Simulation summary

Calculations on CuAg3Cd2Ge2S4Se4 in C2 with PBEsol yield a ΔH_mix relative to Cu2CdGeS2Se2 (Fmm2) and Ag2CdGeS2Se2 (Fmm2) of 3.658 meV per atom. Calculations on the (100) surface of Hf-Rh-Co compound Hf3RhCo2 in Cmmm, #65 (9.0 Å thick) with PBEsol yield a mean density of states in a window of roughly ±0.2 eV centred on EF of 0.699 states/eV per atom. Calculations on the (001) surface of scandium titanium silicide (ScTiSi) in P4/nmm, #129 (21.5 Å thick) with WC yield a WF of 3.16 eV. Calculations on an aluminum substitutional on zinc in Mg-Zn compound Mg5Zn in Pmmm, #47 (substitution level 1/12) with PBEsol yield a mean density of states in a window of roughly ±0.4 eV centred on EF of 0.391 states/eV per atom. Calculations on the (11-20) surface of Hf4InC2Sb in P-6m2 (8.3 Å film) with r2SCAN+SOC yield a WF of 3.71 eV. Calculations on a neutral native tellurium interstitial in beryllium zinc telluride (BeZnTe2) in P3m1, #156 (36-atom host supercell, chemical potentials taken from the elemental phases) with LDA (remark: doubtful: it includes the strain energy of another functional's geometry) yield a ΔEf of 2.10 eV. With r²SCAN, we obtain for a neutral indium antisite on the yttrium site in Y6In2CO in Fm-3m, #225 (30-site supercell) a mean density of states in a window of roughly ±0.4 eV centred on EF of 0.414 states/eV per atom. Calculations on Fe substituting for Ti in Ti2InN in P63/mmc (1 in 16) with r²SCAN yield a mean density of states in a window of roughly ±0.4 eV centred on EF of 0.501 states/eV per atom, an electron spin polarization in an energy window around EF of -8.22 %, a M_tot per cell of 2.367 Bohr magnetons and a maximum atom-resolved spin moment of 2.876 Bohr magnetons. Calculations on a freestanding sheet of zirconium titanium sulfide (Zr2TiS6) in C2/m, #12 (1 monolayer) with rVV10 yield an E_vac − E_CBM of 5.71 eV. With LDA, we obtain for a gold substitutional on iridium in Mg-Ir-Al compound Mg2IrAl3 in R-3m, #166 (substitution level 1/8) a mean density of states in a window of roughly ±0.4 eV centred on EF of 0.370 states/eV per atom. With LDA, we obtain for the Ru-Pt-Al compound Ru5Pt3Al8 in Pm-3m, #221 (remark: doubtful: it includes the strain energy of another functional's geometry) an enthalpy of formation of -0.89 eV atom⁻¹. With r²SCAN, we obtain for the (101) surface of Mg-Pd-Ag compound MgPd5Ag4 in P4/mmm, #123 (6.2 Å thick) an average nearest-neighbour interatomic distance of 2.714 angstrom, a slab thickness between the outermost nuclei of 5.995 angstrom and a shortest interatomic distance of 2.643 angstrom.